Computed values

PbPo (Fm-3m), (110) surface, 11.6 Å film by PBEsol => work function 4.44 eV
Mg₃Zn₂Sn(110) surface (P4/mmm, No. 123), slab thickness = 11.7 Å by PBEsol => work function 3.95 eV
IrBiP(001) surface (P2₁/c, No. 14), slab thickness = 8.8 Å by mBEEF => work function 4.76 eV
MoPt₂(110) surface (Immm, No. 71), slab thickness = 6.8 Å by PBEsol => work function 5.22 eV
VRu₃, slab model of the (111) surface, ~9 Å thick, outermost Ru replaced by Ir by PBEsol => work function 5.13 eV
Co3Cu4 (R3m), (11-20) surface, 3.7 Å film by r²SCAN => work function 4.42 eV
MgSc₃Pd₂, slab model of the (110) surface, ~12 Å thick, outermost Mg replaced by Zn by HSE06 => work function 3.43 eV
Mg₃TiRh₄(11-20) surface (R-3m, No. 166), slab thickness = 6.5 Å by r²SCAN => work function 4.34 eV
Ni₂PTe₂ (P6₃/mmc, No. 194), nanosheet, 3-layer-thick film by r2SCAN+D3(BJ) => work function 4.46 eV
YScPt (P-62m), (10-10) surface, 18.3 Å film by PBEsol => work function 2.93 eV
TiVAl2 (P4/mmm), (110) surface, 7.7 Å film by r²SCAN => work function 4.16 eV
Sr₄Mg₃Al(110) surface (P4/mmm, No. 123), slab thickness = 14.3 Å by r²SCAN => work function 2.80 eV